| crystal | space group | case | functional | remark | result | experimental value |
|---|---|---|---|---|---|---|
| ordered Ga0.75Al0.25N | P3m1 | point defect V_{Ga}^{0} (site 3 of 3), periodic cell with 32 atoms | WC | doubtful: the moment doesn't fit the electron count, so bands are partly filled on this k-mesh | computed max. energy gap near EF 1.338 eV; computed HOMO-LUMO energy gap ΔEHL 0.000 eV | Ga0.75Al0.25N (alloy): optical gap = 4.2 eV (film, nanostructure, 10 K, approximate absorption edge, waveguide layer in GaN quantum dot heterostructure, photoluminescence excitation) |
| As4HfMo | Cm | - | PBEsol | - | a-axis lattice constant 9.337 Å; b lattice parameter 3.357 Å; c-axis length 7.848 Å; density ρ 8.863 g/cc; mean nearest-neighbour distance 2.596 Å; conventional-cell β 119.0 ° | - |